Simulation summary

| compound | space group | case | theory | remark | result |
|---|---|---|---|---|---|
| CaMgGa3 intermetallic | No. 119 | - | HSE12 | - | density of states N(E) averaged over approximately EF ± 0.2 eV 0.185 states/eV per atom; shear modulus (VRH average) 43.32 GPa; modulus of elasticity (Hill average) 102.6 GPa; c11 104.0 GPa; c12 30.14 GPa; c13 21.17 GPa |
| Mn2CoAl intermetallic | No. 216 | ε = +1% along [001], all other strain components zero | DFT (PBEsol) | doubtful; without LO-TO splitting | maximum zone-center phonon frequency (no LO-TO splitting) 376 1/cm |
| InMnSn | P4/nmm | - | DFT-LDA | doubtful | spin polarization ratio near the Fermi energy -33.96 % |
| L12 NbRu3 | - | biaxial ε∥ = -1.6%, (111) plane | DFT (PBEsol) | - | density of states N(E) averaged over approximately EF ± 0.2 eV 1.036 states/eV per atom; Fermi-surface average of vF 5.095 10⁵ m/s; strain-induced change in total energy 14.80 meV atom⁻¹; mean in-plane normal stress in the tension-positive convention -10.75 GPa |
| VMo intermetallic | No. 65 | - | DFT (r2SCAN) | - | B0 234 GPa |
| AlBAsSb | Pmm2 | - | PET-MAD-S 1.6 (machine-learned potential) | - | V/N 20.6 Å^3/atom |
| ZnGa4P4S | No. 160 | - | hybrid DFT (HSE06) | - | calculated direct band gap 2.402 eV; reciprocal of the direction-averaged inverse hole effective mass 0.290 m0 |
| MgSnTe2 (magnesium tin telluride) | No. 166 | under 2 GPa | SevenNet-0 (machine-learned potential) | - | min. optical phonon freq. at Γ (imag. as negative) 47.62 1/cm |